When the reaction H2* → 2 H* on Si-terminated NiSi2(111) precovered with 13.0 Ni per nm² (1.15 nm² cell) is calculated with rev-vdW-DF2, the H-H distance in the transition state (breaking bond) is 1.78 Å, the magnitude of the transition state's imaginary frequency (rigid slab) is 201 cm-1, the net Bader charge on the adsorbate in the transition state is -0.27 e and the zero-point correction to the forward barrier is -0.09 eV.
We ran rev-vdW-DF2 on the reaction H2* + Cl* → HCl* + H* on Ni/Si-terminated NiSi(111) precovered with 6.9 Cl per nm² (1.16 nm² cell) and found that its H-H distance in the transition state (breaking bond) is 1.01 Å, its H-Cl distance in the transition state (forming bond) is 1.55 Å, its magnitude of the transition state's imaginary frequency (rigid slab) is 459 cm-1, its net Bader charge on the adsorbate in the transition state is -0.53 e and its zero-point correction to the forward barrier is 0.01 eV.
When the reaction H2* + I* → HI* + H* on Al-terminated Al3Ti(110) precovered with 6.4 I per nm² (cell cross-section 1.4 nm^2) is calculated with rev-vdW-DF2 (remark: the layer has a lower arrangement that the search missed; the surface itself rearranges; a reactant or product has no intact minimum), the H-H distance in the transition state (breaking bond) is 1.36 Å, the H-I distance in the transition state (forming bond) is 1.71 Å, the magnitude of the transition state's imaginary frequency (rigid slab) is 18 cm-1 and the net Bader charge on the adsorbate in the transition state is -0.79 e.